DFT results

formula & case & theory & remark & result \\
\hline
a free-standing (011) film of 8 cation layers cut from non-polar orthorhombic (Pbcn) HfO2 & indexed on a 4.9 × 5.7 × 5.2 Å cell, with 3 H2O taken up on each face per 38 Å² cell & r2SCAN+rVV10 & not checked against measurements; sensitive to the arrangement of H & absolute electrostatic potential energy difference between the vacuum regions on either side of the slab 0.01 eV; IE shift vs. bare film (from bulk E$_{v}$, avg. of both faces) -1.31 eV \\
free-standing ZrO$_{2}$ slab (parent phase: polar orthorhombic Pca21, orientation: (010), cation layers: 5) & polar axis c, bare & HSE06 on r2SCAN+rVV10 geometries & not checked against measurements; it may have no barrier to the lower form; only metastable & absolute electrostatic potential energy difference between the vacuum regions on either side of the slab 0.11 eV \\
freestanding (110)-oriented film of TiO$_{2}$ in the α-PbO$_{2}$ structure (Pbcn, 4 cation layers thick) & indexed on a 4.5 × 5.5 × 4.9 Å cell, with 2 H2O taken up on each face per 35 Å² cell & PBEsol on r2SCAN+rVV10 geometries & not checked against measurements; sensitive to the arrangement of H & absolute electrostatic potential energy difference between the vacuum regions on either side of the slab 0.01 eV \\
substrate-free Hf$_{0.5}$Zr$_{0.5}$O$_{2}$ film 5 cation layers thick, cut parallel to the (-111) plane of the monoclinic P21/c crystal & Hf and Zr in alternate planes, with 4 × (O replaced by 2 F) on each face per 44 Å² cell & LDA on r2SCAN+rVV10 geometries & not checked against measurements & absolute electrostatic potential energy difference between the vacuum regions on either side of the slab 0.02 eV \\
c-CeO$_{2}$(111) (fluorite, Fm-3m, free-standing slab, 5 cation layers) & with 3 NH3 taken up on each face per 51 Å² cell & LDA on r2SCAN+rVV10 geometries & not checked against measurements; some molecules are loosely bound and turn easily; sensitive to the arrangement of H & absolute electrostatic potential energy difference between the vacuum regions on either side of the slab 0.00 eV \\
unsupported (0001) film of hexagonal (P-3m1) La$_{2}$O$_{3}$, 4 cation layers thick & indexed on a 3.9 × 3.9 × 6.1 Å cell, 2×2 cell, with 3 HF taken up on each face per 53 Å² cell & r2SCAN on r2SCAN+rVV10 geometries & not checked against measurements; the film left that phase as it relaxed, and what it became depends on the search; the phase may yet survive in DFT; sensitive to the arrangement of H & absolute electrostatic potential energy difference between the vacuum regions on either side of the slab 0.00 eV \\